[r2SCAN+U] triclinic AgCrOF4 [P-1]: mean Bader charge on silver atoms = 1.24 e, mean Bader charge on chromium atoms = 2.23 e, mean Bader charge on oxygen atoms = -0.83 e, mean Bader charge on fluorine atoms = -0.66 e
[r2SCAN+rVV10] orthorhombic SrRhBi2 [Immm]: 450 nm reflectance = 40 %, 550 nm reflectance = 49 %, 633 nm reflectance = 46 %, 650 nm reflectance = 47 %